Simulation summary

We ran LDA on a neutral titanium interstitial in TiSn3S8 (R-3m, No. 166) (24-atom host supercell, chemical potentials taken from the elemental phases) (remark: doubtful: it includes the strain energy of another functional's geometry) and found that its energy of formation is -3.2 eV.

We ran SevenNet-0 (machine-learned potential) on a neutral tin interstitial in Sn2SO3 (R-3m, No. 166) (24-atom host supercell, chemical potentials taken from the elemental phases) and found that its energy of formation is 0.9 eV.